DFT results

C11H7ClN4O (P-1)
functional: r²SCAN+rVV10
Bader partial charge averaged over C sites: 0.53 e
Bader partial charge averaged over H sites: 0.11 e
Bader partial charge averaged over O sites: -1.22 e
Bader partial charge averaged over N sites: -1.29 e
Bader partial charge averaged over Cl sites: -0.24 e

ScHfPdPt (F-43m)
functional: DFT-r2SCAN
Bader partial charge averaged over Sc sites: 1.64 e
Bader partial charge averaged over Hf sites: 1.73 e
Bader partial charge averaged over Pd sites: -1.33 e
Bader partial charge averaged over Pt sites: -2.04 e

Cd4TeSe3 (Pmm2)
functional: r²SCAN+rVV10
Bader partial charge averaged over Cd sites: 0.76 e
Bader partial charge averaged over Te sites: -0.61 e
Bader partial charge averaged over Se sites: -0.81 e

Ti4C2ON (P2/m)
functional: DFT-r2SCAN
Bader partial charge averaged over Ti sites: 1.79 e
Bader partial charge averaged over C sites: -1.97 e
Bader partial charge averaged over O sites: -1.44 e
Bader partial charge averaged over N sites: -1.80 e

Nb2CrMn5B2 (P4/mbm)
functional: DFT-r2SCAN
Bader partial charge averaged over Nb sites: 1.06 e
Bader partial charge averaged over Cr sites: 0.21 e
Bader partial charge averaged over Mn sites: -0.01 e
Bader partial charge averaged over B sites: -1.15 e

La4Sb2Te (I-42d)
functional: r²SCAN+rVV10
Bader partial charge averaged over La sites: 1.27 e
Bader partial charge averaged over Sb sites: -1.79 e
Bader partial charge averaged over Te sites: -1.52 e

Ru2USi2 (I4/mmm)
functional: DFT-r2SCAN
Bader partial charge averaged over U sites: 1.66 e
Bader partial charge averaged over Ru sites: -1.04 e
Bader partial charge averaged over Si sites: 0.21 e

Ir3Nb2MgSb3 (Cc)
functional: DFT-r2SCAN
Bader partial charge averaged over Mg sites: 1.64 e
Bader partial charge averaged over Nb sites: 1.43 e
Bader partial charge averaged over Ir sites: -1.60 e
Bader partial charge averaged over Sb sites: 0.10 e

Fe4CaBaO8 (P-31m)
functional: r²SCAN+U
Bader partial charge averaged over Ba sites: 1.62 e
Bader partial charge averaged over Ca sites: 1.63 e
Bader partial charge averaged over Fe sites: 1.77 e
Bader partial charge averaged over O sites: -1.29 e

Ti10CoAs5 (I422)
functional: DFT-r2SCAN
Bader partial charge averaged over Ti sites: 1.05 e
Bader partial charge averaged over Co sites: -1.55 e
Bader partial charge averaged over As sites: -1.79 e

UTh3Sr4N8 (R-3m)
functional: DFT-r2SCAN
Bader partial charge averaged over Sr sites: 1.39 e
Bader partial charge averaged over Th sites: 2.28 e
Bader partial charge averaged over U sites: 2.29 e
Bader partial charge averaged over N sites: -1.84 e

C13H13NO5 (Pc)
functional: r²SCAN+rVV10
Bader partial charge averaged over C sites: 0.36 e
Bader partial charge averaged over H sites: 0.23 e
Bader partial charge averaged over O sites: -1.26 e
Bader partial charge averaged over N sites: -1.32 e

Ti2TeSe (P21/c)
functional: DFT-r2SCAN
Bader partial charge averaged over Ti sites: 1.26 e
Bader partial charge averaged over Te sites: -1.16 e
Bader partial charge averaged over Se sites: -1.36 e

GaIn3Ca (C2/m)
functional: DFT-r2SCAN
Bader partial charge averaged over Ca sites: 1.35 e
Bader partial charge averaged over In sites: -0.29 e
Bader partial charge averaged over Ga sites: -0.49 e

Pt4BaGe (C2/m)
functional: DFT-r2SCAN
Bader partial charge averaged over Ba sites: 1.35 e
Bader partial charge averaged over Pt sites: -0.50 e
Bader partial charge averaged over Ge sites: 0.67 e

cubic Laves phase Pt2La
functional: DFT-r2SCAN
Bader partial charge averaged over La sites: 1.53 e
Bader partial charge averaged over Pt sites: -0.77 e